DFT results

beta-Si3N4, Si-site Mn, charge +1, spin 1, about Cs symmetry, nucleus: Si with 4 N at 1.72 to 1.77 Å, 3.11 Å from the atom with the most spin, mean of 2 alike; r²SCAN on HSE06 geometries; N↑ − N↓ in the atom's Voronoi cell: 0.008 electrons
the reaction Rh(acac)(cod)* + O* → Rh(cod)* + CH3C(O)2CHC(CH3)O* on Rh(111), acac: acetylacetonate, cod: 1,5-cyclooctadiene; harmonic transition-state theory on optB88-vdW//rev-vdW-DF2 (remark: the same calculation in rev-vdW-DF2 missed its lab check on barriers; the saddle is only one stage's, and another may be higher; DFT didn't follow the whole path); log10 of the forward rate coefficient in s⁻¹ per surface site at 200 °C, for unit coverages of the reactants: 0.0; log10 of the forward rate coefficient in s⁻¹ per surface site at 300 °C, for unit coverages of the reactants: 2.3; log10 of the forward rate coefficient in s⁻¹ per surface site at 400 °C, for unit coverages of the reactants: 3.9; log10(k_rev/s⁻¹) at 300 °C, per site at unit coverages: 8.9
gas-phase abstraction Pt(MeCp)(CH3)3 + NH2 → Pt(cyclo[C(CH2)CHCHCHCH])(CH3)3 + NH3; PBE0-D3(BJ)//ωB97X-D3(BJ) (remark: the same calculation in ωB97M-V missed its lab check on activation energies); activation enthalpy ΔH‡ at 298 K for the doublet pathway from isolated reactants: 9.3 kJ/mol
Cu_Al in RuAl(100) (Al termination, depth 2.8 Å); BEEF-vdW on rescaled rev-vdW-DF2 geometries (remark: the same calculation in rev-vdW-DF2 missed its lab check on pure metals); substitution energy of Cu for Al relative to bulk Cu and bulk Al: 2.12 eV; segregation energy relative to the equivalent site 5.8 Å below the surface (negative if this site is favored): -0.24 eV
the reaction cyclo[CH(SiH3)CHCHCHCH]* → cyclo[CH(SiH2)CHCHCHCH]* + H* on Si-terminated C49-TiSi2(021) (axes a < c < b); harmonic transition-state theory on rev-vdW-DF2 (remark: this method missed its lab check on barriers); log10 k_fwd (s⁻¹) at 200 °C: 9.4; log10 k_fwd (s⁻¹) at 300 °C: 10.2; log10 k_fwd (s⁻¹) at 400 °C: 10.8; log10(k_rev/s⁻¹) at 300 °C, per site at unit coverages: 9.3; log10 of the fraction of gas-phase collisions with the surface that lead to reaction at 300 °C: 0.0
B1-phase Al0.75Sc0.25N with La occupying 2.08% of cation sites, zero pressure, one Al35Sc12LaN48 SQS; PBEsol (remark: not checked against measurements); unit-cell dimension a: 4.209 Å
AlB2-type ScB2; PBEsol + Boltzmann transport (remark: the same calculation in r2SCAN missed its lab check); electron-phonon resistivity at 295 K along [100]: 7.06 uOhm cm; c-axis phonon-limited resistivity at 295 K: 8.19 uOhm cm; ρph,avg at 295 K (average over directions): 7.40 uOhm cm
product complex for the gas-phase silylation reaction Ir(CH2CHCH2)(CO)3 + Si2H6 → Ir(SiH3)(CO)3 + SiH3CH2CHCH2, multiplicity: singlet; ωB97M-V//ωB97X-D3(BJ) (remark: not checked against measurements); enthalpy change from the free reactants at 298 K: -113.4 kJ/mol
N2 on Ru(0001); detailed balance with unit sticking on optB88-vdW//rev-vdW-DF2 (remark: the same calculation in rev-vdW-DF2 missed its lab check on binding energies); log10 of the desorption rate constant in s⁻¹ at 200 °C: 8.1; log10 of the desorption rate constant in s⁻¹ at 300 °C: 9.3; log10 of the desorption rate constant in s⁻¹ at 400 °C: 10.2
amorphous multicomponent oxide with In, Ga and Zn cations in a mole ratio of 1:3:6, O atom (of a hydroxyl; neighbours Ga at 1.90 Å (which has 4 O), Zn at 2.08 Å (4 O), Zn at 2.18 Å (4 O); H at 1.005 Å; 1.01 Å from the defect) at interstitial H (charge -1; as a hydroxyl; nearest metals Ga at 2.3 Å, Zn at 2.4 Å, Zn at 2.7 Å, Zn at 2.8 Å and In at 3.0 Å); r2SCAN (remark: not checked against measurements; a learned potential made the glass; metals trap two of the electrons, and in HSE06 such forms are almost never as stable as charge +1; without the cell's charged background, about 0.2 eV higher per unit of positive charge; with the core hole its sign may differ); O 1s BE shift (initial state only) vs. mean O BE of the defect-free film: 1.44 eV; initial-state O 1s core-level shift (CLS) from the same atom's binding energy in the pristine structure: 1.92 eV
amorphous In-Zn mixed oxide with a molar In-to-Zn ratio of 1:1, In atom (bonded to 5 O and 1 H; to 5 O without the defect; 1.96 Å from the defect) at interstitial H (charge -1; as H on metal; nearest metals In at 2.0 Å, In at 2.0 Å, Zn at 2.8 Å, In at 2.9 Å and In at 3.8 Å); LAK on r²SCAN geometries (remark: such values missed their lab check, which had only other elements; a learned potential made the glass; usually not the lowest form at this charge); ¹¹⁵In quadrupolar coupling constant C_Q: 235 MHz
reactant complex of the gas-phase protolysis IrCp(CO)2 + HCOOH → Ir(HCOO)(CO)2 + CpH, multiplicity: singlet; ωB97X-D3(BJ); H–C distance (bond formed in the reaction): 3.07 Å; Mayer bond index of the H-C bond that the reaction creates: 0.02